DFT results

* cubic calcium fluoride, fluorine–yttrium defect pair (F_{i}–Y_{Ca}), in its lowest form at each charge: DFT (r2SCAN) (remark: not checked against measurements) ΔV_rel (q = +1, EF = EV) 6.3 Å³, defect relaxation volume in charge state +1 at EF = E_CBM 17.0 Å³
* a Si vacancy with added 3 H near the interface of amorphous SiO2 on amorphous InGaZnO4, 1.8 Å into the amorphous SiO2 from interface 1: hybrid DFT (HSE06) (remark: one site in one model; includes a wider rearrangement of the stack; not checked against measurements) Eb relative to 3 free H atoms (positive if bound), at fixed charge q = +2 12.20 eV, Eb relative to 3 free H atoms (positive if bound), at fixed charge q = +1 12.58 eV, Eb relative to 3 free H atoms (positive if bound), at fixed charge q = 0 12.84 eV, binding energy of 3 H relative to free atoms (positive = bound), with the Fermi level at the valence band maximum of amorphous InGaZnO4 13.46 eV, total detachment energy of 3 H to free atoms, Fermi level at midgap of amorphous InGaZnO4 12.58 eV
* aqueous scission of the Si-Si bond in Si(OH)2-Si by water, assisted by H3PO4, on the edge of a 10-atom silicon cage terminated with H, a cluster model of Si (100), 3 further explicit waters, etchant at 1 mol/L, associative path: r²SCAN-D4/SMD//B3LYP-D4 (remark: this method missed its lab check) ΔG‡ at 25 °C (maximum rise in G from the reactants or any prior minimum) 76.3 kJ/mol, log10 of the reaction rate per bond in 1/s from the Eyring equation at 25 °C with 1 M etchant -0.6
* SiO2 on the polar faces of 4H-SiC, C atom (bonded to 1 H at 1.10 Å and 3 Si at 1.86 to 1.87 Å; bonded to the added H; 1.0 Å into the 4H-SiC from the interface at the Si face (0001) of 4H-SiC) at a Si vacancy with added 2 H (charge 0; 3.0 Å into the 4H-SiC from the interface at the Si face (0001) of 4H-SiC) in a stack: hybrid DFT (HSE06) (remark: one small model of the interface) carbon partial atomic charge (IAO scheme, ground state) -1.02 e